We ran r2SCAN on Lu substituting for Pt in half-Heusler TiPtGe in F-43m (6.25% Lu) and found that its a is 5.993 angstrom.
When Pd8InAl2 in #12 is calculated with mBEEF, the computed Eg is 0.0 eV.